formula	space group	system	method	remark	initial slope dρ_H/dB of the ordinary Hall resistivity for B ∥ a at 295 K (negative if electron-like) [×10⁻¹⁰ m³/C]	normal Hall coefficient at 295 K (low field along b, negative for n-type conduction) [×10⁻¹⁰ m³/C]	ordinary part of the weak-field Hall coefficient at 295 K for H//c (RH < 0 if electron-like) [×10⁻¹⁰ m³/C]	ordinary ⟨RH⟩ (295 K, B → 0, orientation average) [×10⁻¹⁰ m³/C]
Sr3Rh8B6	Fmmm	r2SCAN-optimized geometry with lattice parameters a < b < c	HSE06 + Boltzmann transport with a constant relaxation time	the same calculation in r2SCAN missed its lab check on Hall coefficients for a constant mean free path	5.55	4.83	6.77	5.72